DFT results

1. single O vacancy in the near-interface region of an amorphous Al$_2$O$_3$/($\bar{2}$01)-oriented β-Ga$_2$O$_3$ structure, a-Al$_2$O$_3$ side, 5.0 Å from interface 1, site with 3 Al nearest neighbors: HISS (remark: one site in one model; one charge is only metastable; a lower structure may be missing; the same calculation in HSE06 missed its lab check) ε(+2/+1) above the β-Ga$_2$O$_3$ valence band maximum 5.72 eV
2. an O vacancy with 2 N in place of 2 O beside it near the interface of amorphous SiO2 on β-Ga2O3(-201), 1.0 Å into the β-Ga2O3 from interface 1: r²SCAN (remark: one site in one model; the defect moves or rebonds away from this site; includes a wider rearrangement of the stack; the same calculation in HSE06 missed its lab check) ε(+1/0) above the β-Ga$_2$O$_3$ valence band maximum 1.52 eV